Computed values

- Lu2SeS2 [C2/c, No. 15], Cl incorporated on the S sublattice (Cl_S): a hydrogen-like model (on r²SCAN+rVV10's band mass) (remark: a hydrogen-like estimate) E_C − E_D (DD-RSH-CAM) 0.06 eV, DD-RSH-CAM energy separation between the deepest defect level and the nearer of the VBM and CBM 0.06 eV